DFT results

## zirconium ruthenium platinum silicide (Zr₄RuPt₃Si₄) (No. 6), uniaxial ε_[010] = +3%, ε⊥ = 0
GGA-PBE results
density of states within about 0.4 eV of the Fermi energy: 0.541 states/eV per atom
strain energy: 12.23 meV atom⁻¹
uniaxial stress (+ tensile, − compressive): 7.657 GPa

## bismuth iron oxide (BiFeO₃) (No. 99), +1.6% biaxial (001) strain at constant perpendicular cell length
LDA+U results
theoretical VBM–CBM gap: 1.43 eV

## vanadium tantalum oxide (VTaO₄) (No. 36)
GGA-PBE results
remark: not the ground state; doubtful
harmonic average of the effective mass of holes over crystal directions: 5.959 m_e
highest spin moment of any atom: 1.535 Bohr magnetons

## ordered Ta₀.₅Nb₀.₅Co₃ (No. 187)
GGA-PBEsol results
average volume per atom: 11.6 A^3/atom

## WNbS₃Se (No. 156)
r2SCAN+D3(BJ)-ATM results
ΔEf: -1.04 eV atom⁻¹

## Sr-Ca-Hg-Bi compound SrCaHg₄Bi₄ (No. 10), same cell size and shape as SrCaCd₄Bi₄
GGA-PBEsol results
average distance from each atom to its closest neighbor: 2.939 angstrom
average distance from the Hg site to the atoms in its nearest-neighbour shell: 3.181 angstrom

## β-NbNO
GGA-PBEsol results
ΔEf: -1.92 eV atom⁻¹

## ordered ZnSe₀.₄Te₀.₆ (No. 160)
r²SCAN results
average volume per atom: 26.2 A^3/atom

## zinc-blende InSb
r²SCAN results
Tm: 946.2 K
measured: melting point 530 °C (congruent)

## indium aluminum oxide (InAlO₃), 2D sheet, same cell size and shape as GaAlO₃
GGA-PBEsol results
conduction-band effective mass: 0.55 m_e

## Ti₂Sn₂S₇Se, 2D sheet
LDA results
remark: doubtful
vacuum work function: 6.23 eV

## molybdenum sulfide (MoS₂), 2D sheet
r²SCAN results
theoretical lowest direct bandgap: 1.756 eV

## hafnium manganese iron germanide (HfMn₃Fe₃Ge₆) (No. 3), uniaxial [100] strain of -1%
GGA-PBEsol results
average volume per atom: 13.2 A^3/atom

## NaTlSb₂Se₄ (No. 12)
GGA-PBEsol results
average volume per atom: 26.5 A^3/atom

## zirconium tantalum niobium nitride (ZrTa₂Nb₂N₅) (No. 139)
GGA-PBEsol results
mass per unit volume: 10.92 g/cc
average distance from each atom to its closest neighbor: 2.187 angstrom
unit-cell edge length a: 3.111 angstrom
length of lattice vector c: 22.27 angstrom
average distance from the Zr site to its 6 nearest neighbors: 2.194 angstrom

## Ru-Rh-Ag-Al compound RuRhAgAl (No. 216)
SevenNet-0 (machine-learned potential) results
lowest optical phonon frequency at Γ (imaginary shown as negative): 83.37 cm^-1